Simulation summary

- amorphous InGaO_x (In/Ga = 1/1), O atom (bonded to 2 In and 1 Ga; 3.83 Å from the defect) at interstitial H (charge -1; as H on metal; nearest metals Ga at 1.8 Å, In at 1.9 Å, In at 3.0 Å, In at 3.6 Å and In at 3.7 Å): LAK on r2SCAN geometries (remark: such values missed their lab check; a learned potential made the glass; usually not the lowest form at this charge; includes a lasting rearrangement of the glass) nuclear quadrupole coupling constant C_Q of ¹⁷O -2.38 MHz
- amorphous GaZnO_x (Ga/Zn = 1/1), O atom (bonded to 2 Ga and 2 Zn; 3.06 Å from the defect) at an O vacancy (charge +2; the missing O was bonded to 2 Ga and 1 Zn; nearest metals Zn at 1.5 Å, Ga at 2.1 Å, Ga at 2.9 Å, Zn at 3.1 Å and Ga at 3.3 Å): DFT-r2SCAN (remark: such values missed their lab check; a learned potential made the glass; includes a lasting rearrangement of the glass) nuclear quadrupole coupling constant C_Q of ¹⁷O 2.14 MHz, asymmetry η_Q of the quadrupole coupling tensor 0.65
- MgAl2O4 spinel (Fd-3m), Ce on Al's site: DFT-HSE06 (remark: not checked against measurements) zero-phonon line for hole capture in charge state 0 3.83 eV, lattice reorganization energy λ (h⁺ capture, initial q = 0) 1.23 eV, mean phonon energy E_ph for capture of a hole by the 0 charge state 79 meV, Huang–Rhys factor S (lower bound, hole capture, q = 0) 15.5, classical barrier for nonradiative hole capture in charge state 0 1.38 eV, emission peak energy for radiative hole capture in charge state 0 2.60 eV
- Ti_2/SiO₂(101) (α-cristobalite, 2.4 OSiMe3 nm⁻², 2.4 OH nm⁻²), non-reacted adsorption configuration: HSE06+D3(BJ)//r2SCAN+rVV10 (remark: the same calculation in r2SCAN+rVV10 missed its lab check; may include a change of the surface itself; an atom lies within the surface; rests on an intact structure that is metastable against reacting with the surface; the flat form may be barely stable, or a saddle) heaped or upright minus flat-lying energy difference 1.00 eV